Calculated properties

| Formula | Symmetry | Method | Density of states N(E) averaged over approximately EF ± 0.2 eV [states/eV per atom] |
|---|---|---|---|
| VNbC | No. 11 | DFT-PBEsol | 0.594 |